Calculated properties

crystal  system  functional  ZPE correction to the barrier [eV]
otherwise clean Si(001)-2×1, strained by −3.0% in its plane  reaction SiH2* → SiH* + H* (decomposition of an adsorbed fragment; the group's H moves to a surface Si atom that is bonded to its site) bridging neighbouring atoms of two dimers in one row (Si and Si), 2.22 nm² cell  r²SCAN+rVV10  -0.08